Within DFT (r2SCAN), RhSbO₄ (P2₁/c) (temperature: 600 K) is found to have an a-axis κ_ph within one 100 nm crystallite of 7.0 W/mK, a lattice contribution to the thermal conductivity along b within one grain of size 100 nm of 5.9 W/mK and a c-axis κ_ph within one 100 nm crystallite of 7.7 W/mK.